Simulation summary

Ru on Cu(100)-supported pseudomorphic bilayer Co (one adatom) by transition-state theory on RPBE with PBEsol's prefactor (remark: not checked against measurements; the added element's arrangement is assumed; the prefactor is assumed, and may be tenfold off) => per-path rate constant for adatom exchange with a surface atom at 25 °C 0.0056 s⁻¹, per-path rate constant for adatom exchange with a surface atom at 100 °C 5.2 s⁻¹, per-path rate constant for adatom exchange with a surface atom at 250 °C 12000 s⁻¹, per-path rate constant for adatom exchange with a surface atom at 400 °C 910000 s⁻¹
lone Cu adatom on the Zn-alloyed Mo(110) surface, with Zn in 25% of top-layer sites by transition-state theory on PBEsol with r²SCAN+rVV10's prefactor (remark: not checked against measurements; the added element's arrangement is assumed; the prefactor is assumed, and may be tenfold off) => per-path rate constant for adatom exchange with a surface atom at 25 °C 0.062 s⁻¹, per-path rate constant for adatom exchange with a surface atom at 100 °C 32 s⁻¹, per-path rate constant for adatom exchange with a surface atom at 250 °C 40000 s⁻¹, per-path rate constant for adatom exchange with a surface atom at 400 °C 2.1e+06 s⁻¹